According to BLYP, a Ti_Sn center in a sheet of SnZrHfS6 (site fraction 1/4) has an electron affinity χ of 5.55 eV.
At the hybrid DFT (HSE06) level, a (110) thin film of PbSbO2I (thickness ≈ 11 Å, indices referred to the ordered cell) shows an electron affinity χ of 3.20 eV.
According to r²SCAN+rVV10, a sheet of MnPdO4 in C2/m (1 layer) (remark: not the ground state) has an electron affinity χ of 6.58 eV.
According to DFT-PBEsol, a (110)-oriented ZnCdS2 surface in Pmn21 (10.2 Å thick layer) has an electron affinity χ of 4.16 eV.
At the r²SCAN+rVV10 level, a (010)-oriented Cd3O2S surface in Cc (11.3 Å thick layer) shows an electron affinity χ of 5.21 eV.
According to HISS, a (001)-oriented VRb2Se5 surface in C2 (14.8 Å thick layer) (remark: not the ground state; doubtful: this k-mesh is coarse for a metal) has an electron affinity χ of 4.32 eV.
According to DFT-PBEsol, a (010)-oriented Hg4CdSSe4 surface in Imm2 (6.5 Å thick layer) has an electron affinity χ of 4.63 eV.
At the DFT (LDA) level, a (010)-oriented Rb4CsF5 surface in C2/m (6.0 Å thick layer) shows an electron affinity χ of 0.77 eV.
At the DFT (r2SCAN) level, a (11-20)-oriented ilmenite-type SnCaO3 surface (5.5 Å thick layer) shows an electron affinity χ of 3.44 eV.
At the DFT-PBEsol level, a (100) thin film of AgCsBr2 (t ≈ 10 Å, outermost Ag atoms replaced with Au) shows an electron affinity χ of 3.33 eV.
According to DFT-PBEsol, a (010)-oriented LiNaTe surface in Pnma (9.1 Å thick layer) has an electron affinity χ of 2.51 eV.
According to TASK, a (001)-oriented Ca2BN2Cl surface in Pnma (13.4 Å thick layer) has an electron affinity χ of 1.10 eV.
At the DFT-PBEsol level, a (010)-oriented CdCu2GeS3Se surface in Cm (7.8 Å thick layer) shows an electron affinity χ of 4.25 eV.
At the DFT (r2SCAN) level, a (010)-oriented HgSbTeI surface in Cm (8.5 Å thick layer) shows an electron affinity χ of 4.21 eV.
At the DFT-PBEsol level, a (100)-oriented Al5P2Sb3 surface in I-4m2 (8.3 Å thick layer) shows an electron affinity χ of 4.32 eV.
According to DFT (r2SCAN), a (010)-oriented β-GaNaO2 surface (3.6 Å thick layer) has an electron affinity χ of 2.86 eV.
According to HISS, a (100)-oriented Cd3Mg2Se2Te3 surface in Imm2 (4.5 Å thick layer) has an electron affinity χ of 3.30 eV.
At the PBE0@PBE level, a (11-20)-oriented AlGa3As4 surface in P3m1 (10.0 Å thick layer) shows an electron affinity χ of 3.32 eV.
At the hybrid DFT (HSE06) level, a (100)-oriented La2MgSiO6 surface in I4/m (5.4 Å thick layer) shows an electron affinity χ of 1.48 eV.
According to DFT-PBEsol, Te substituting for S (site 1 of 3) in a sheet of Pt2S3Se (16.7% Te) (remark: doubtful) has an electron affinity χ of 4.24 eV.
At the DFT (r2SCAN) level, a (010)-oriented HfBa2OS3 surface in Immm (5.0 Å thick layer) shows an electron affinity χ of 1.83 eV.
According to LAK, a (010)-oriented LaSbP2 surface in Cm (15.9 Å thick layer) has an electron affinity χ of 4.27 eV.
At the DFT (r2SCAN) level, the (100) surface of MgCd4S5 in I-4m2 (4.1 Å film) shows an electron affinity χ of 3.63 eV.
At the rMS-RPBEl level, a two-dimensional (2D) nanosheet of CrSeBr in P3m1 (1 ML) (remark: doubtful) shows an electron affinity χ of 3.85 eV.